Simulation summary

r²SCAN+U gives trigonal KSrUCl<sub>6</sub> (P-31c) a chlorine 3p band centre (filled states only, valence band top at zero) of -4.04 eV.
r²SCAN+rVV10 predicts that tetragonal ordered PbSe<sub>0.2</sub>S<sub>0.8</sub> (I4/mmm) has a sulfur 3p band centre (filled states only, valence band top at zero) of -2.77 eV.
r²SCAN+rVV10 predicts that monoclinic Tl<sub>4</sub>ZnCl<sub>6</sub> (Cc) has a chlorine 3p band centre (filled states only, valence band top at zero) of -1.85 eV.
r²SCAN+rVV10 gives monoclinic KTlHgCl<sub>4</sub> (P2<sub>1</sub>/m) a mercury 5d band centre (filled states only, valence band top at zero) of -5.45 eV, a 3p orbital population per Cl atom (occupied states) of 5.6 and a chlorine 3p band centre (filled states only, valence band top at zero) of -1.48 eV.
r²SCAN+rVV10 gives orthorhombic BaLaAuTeSe<sub>2</sub> (Cmcm) a selenium 4p band centre (filled states only, valence band top at zero) of -2.31 eV.
r²SCAN+rVV10 gives SrAg2PbCl8 (P-1) a chlorine 3p band centre (filled states only, valence band top at zero) of -2.27 eV.
r²SCAN+rVV10 predicts that monoclinic ordered GeI<sub>0.5</sub>Br<sub>1.5</sub> (C2/m) has a bromine 4p band centre (filled states only, valence band top at zero) of -2.47 eV.
r²SCAN+rVV10 predicts that rhombohedral Ba<sub>3</sub>LaInSe<sub>6</sub> (R-3c) has an indium 5s band centre (filled states only, valence band top at zero) of -5.59 eV, a 5p orbital population per In atom (occupied states) of 1.7, a 4p orbital population per Se atom (occupied states) of 5.0 and a selenium 4p band centre (filled states only, valence band top at zero) of -1.37 eV.
r²SCAN+rVV10 gives monoclinic CsRb<sub>2</sub>YCl<sub>6</sub> (P2<sub>1</sub>/c) a chlorine 3p band centre (filled states only, valence band top at zero) of -0.84 eV.
r²SCAN+rVV10 predicts that VSbS4 (C2/m) has a sulfur 3p band centre (filled states only, valence band top at zero) of -2.66 eV.
r²SCAN+rVV10 predicts that orthorhombic RbY<sub>2</sub>CuTe<sub>4</sub> (Cmcm) has a tellurium 5s band centre (filled states only, valence band top at zero) of -10.98 eV, a 5p orbital population per Te atom (occupied states) of 4.8 and a tellurium 5p band centre (filled states only, valence band top at zero) of -2.54 eV.
r²SCAN+rVV10 gives monoclinic CsFeZrSe<sub>3</sub> (P2<sub>1</sub>/m) a selenium 4p band centre (filled states only, valence band top at zero) of -3.32 eV.